{"compound": "Sn₂AuNi₅", "space_group": "Amm2, no. 38", "system": "-4.5% [010] uniaxial strain, lateral dimensions fixed", "method": "PBEsol+SOC", "density of states within about 0.2 eV of the Fermi level [states/eV per atom]": 0.516}
{"compound": "La₂PN", "space_group": "P4/mmm, no. 123", "system": "cell parameters taken from Y₂PN", "method": "PBE", "density of states within about 0.2 eV of the Fermi level [states/eV per atom]": 0.223, "mean Fermi velocity [10⁵ m/s]": 3.174, "shear modulus (Hill average) [GPa]": 58.69, "Young's modulus (Hill average) [GPa]": 158.1, "elastic constant C11 [GPa]": 247.2, "elastic constant C12 [GPa]": 184.4}